Calculated properties

| Compound | Symmetry | Functional | Extinction ratio of the wire grid at 193 nm [dB] | Wire-grid transmittance T at λ = 193 nm [%] |
|---|---|---|---|---|
| CdZn2O3 | #9 | Meep, on r²SCAN with the gap of HSE06 | 9.5 | 55 |
| CoRuSi2 | #123 | Meep, on r²SCAN | 31.6 | 24 |